Calculated properties

## NbRuCoAl9 (space group R3)
SOGGA results
remark: doubtful: it includes the strain energy of another functional's geometry
ΔE$_{f}$: -0.26 eV atom⁻¹

## InHf$_{3}$N (space group #221)
PET-OMAD-S (machine-learned potential) results
ΔE$_{f}$: -0.89 eV atom⁻¹

## Sn$_{2}$CdPb$_{2}$S$_{5}$ (space group #166)
PET-OMat-S (machine-learned potential) results
ΔE$_{f}$: -0.48 eV atom⁻¹

## In$_{2}$Ni$_{12}$CrV (space group #139)
PET-OMat-S (machine-learned potential) results
ΔE$_{f}$: -0.11 eV atom⁻¹

## Zn$_{2}$BaO$_{3}$ (space group #71)
LDA results
lowest Γ-point phonon frequency excluding acoustic modes (imaginary reported as negative): 95.47 1/cm

## In$_{3}$Au$_{4}$La (space group #123)
PBEsol results
ΔE$_{f}$: -0.33 eV atom⁻¹

## MgSnPAs (space group I212121)
TPSS results
effective mass of electrons: 0.10 m_e

## wurtzite aluminum nitride, sheared by +2.25% between the [11$\bar{2}$0] and [1$\bar{1}$00] axes
HSE06 results
calculated direct gap E$_{g}$,dir: 5.614 eV
m$_{h}$* (harmonic average over directions): 0.676 m_e
strain energy: 2.199 meV atom⁻¹
shear stress: 2.992 GPa
lab value: unstrained AlN (wurtzite, P63mc): band gap = 6.28 eV (300 K)

## Al$_{5}$NiWTi (space group #3), +3% strain along the [010] axis, no transverse cell relaxation
PBEsol results
reflectance at 589 nm: 46.75 %
index of refraction at 589 nm: 3.463
absorption index k at 589 nm: 2.469
index of refraction at 193 nm: 1.517
absorption index k at 193 nm: 2.933

## scheelite-type zirconium germanate, (001) in-plane biaxial strain of -1.5%
LDA results
effective mass of electrons: 0.90 m_e

## GaHg$_{2}$AgTe$_{4}$ (space group #121), (001) in-plane biaxial strain of -0.75%
HSE06 results
calculated direct gap E$_{g}$,dir: 0.570 eV
strain energy: 0.556 meV atom⁻¹
direction-averaged in-plane stress σ$_{ip}$ (positive for tension): -0.346 GPa

## C$_{10}$H$_{8}$N$_{2}$ (space group #14), at 4.5 GPa
HSE06+BSE results
binding energy of the lowest Q = 0 exciton: 0.850 eV
spectral position of the lowest-energy bright exciton: 2.962 eV
index of refraction at 589 nm (excitons included): 2.090